{"formula": "HfPt₂Ga", "sg": "#194", "case": "+1.5% biaxial strain parallel to (112̄0), zero out-of-plane strain", "xc": "PET-OMAD-S (machine-learned potential)", "lowest Γ-point phonon frequency excluding acoustic modes (imaginary reported as negative) [cm-1]": 54.53}
{"formula": "KMgCdInSe₂S₂", "sg": "#5", "xc": "r²SCAN", "⟨ε_∞⟩": 4.778, "long-wavelength index of refraction (isotropic average)": 2.186}
{"formula": "SnMgTe₂", "sg": "#156", "xc": "r2SCAN+rVV10", "calculated density [g/cm³]": 4.801, "average nearest-neighbor distance [Å]": 2.848, "a-axis length [Å]": 4.397, "lattice parameter c [Å]": 16.45, "average Mg-site bond length (4 nearest neighbors) [Å]": 2.767}
{"formula": "Ba3FeBi2O9", "sg": "P-3m1", "case": "at 6 GPa", "xc": "OFR2", "near-Fermi-level density of states (DOS, window half-width ≈ 0.4 eV) [states/eV per atom]": 0.123, "spin polarization around the Fermi energy [%]": 21.30, "largest atomic spin magnetic moment [μ_B]": 3.567}
{"formula": "YAlIn2F8", "sg": "P-1", "xc": "r2SCAN+rVV10", "volume [Å³/atom]": 15.2}
{"formula": "InHI", "sg": "#71", "xc": "PET-MAD-S 1.6 (machine-learned potential)", "volume [Å³/atom]": 31.9}
{"formula": "Rb₃WO₃F₃", "sg": "#146", "xc": "PBEsol", "stiffness matrix element C33 [GPa]": 34.51, "stiffness matrix element C44 [GPa]": 16.68, "Voigt-Reuss-Hill Poisson ratio ν_VRH": 0.326, "longitudinal acoustic velocity (polycrystalline average) [km/s]": 3.215, "transverse wave speed c_T in a polycrystalline solid [km/s]": 1.633, "Debye temperature (elastic) [K]": 204.6}
{"formula": "K2YBiSe4", "sg": "P2/m", "xc": "r²SCAN", "average distance from Se to its 6 nearest neighbors [Å]": 3.118}